r2SCAN+rVV10 gives La4Ti2MgZnN2 (I4/mmm) a density of states within about 0.2 eV of the Fermi level of 0.672 states/eV per atom, a spin polarisation near the Fermi level of 29.09 % and a largest spin moment on one atom of 0.729 μB.

r2SCANh gives CuSbN2 (I-42d) a volume of 13.2 Å³ per atom.

PBEsol gives rock salt magnesium selenide (Fm-3m) (-4.5% uniaxial strain parallel to [111]) a lowest optical phonon at the zone centre (negative if imaginary) of 199.1 cm⁻¹, a mean electronic relative permittivity of 6.651, a long-wavelength refractive index (mean over directions) of 2.579 and a birefringence (extraordinary less ordinary index) of -0.009. When unstrained MgSe (halite type, Fm-3m) is measured, the refractive index is 2.48 (at 589 nm). When unstrained MgSe (rock-salt, Fm-3m) is measured, the electronic permittivity is 5.95.

optB88-vdW gives In1 Sc1 Te3 (P21/m) (remark: without LO-TO splitting) a highest zone-center phonon frequency of 243 cm⁻¹.

HSE06 gives Nb2 Sn1 Ti1 (P42/mmc) a volume of 18.2 Å³ per atom.

r2SCAN+rVV10+SOC gives Ga1 Sc1 Se1 Te2 (R-3m) (remark: doubtful: it includes the strain energy of another functional's geometry) a formation energy of -0.89 eV per atom.

PBEsol gives Hf1 Pd3 Se5 (R3) a volume of 18.9 Å³ per atom.

LAK predicts that Al1 Co2 Ni1 Pt1 Si1 (I212121) (ε_biax = -1% in the (100) plane) has a density of states within about 0.4 eV of the Fermi level of 0.748 states/eV per atom.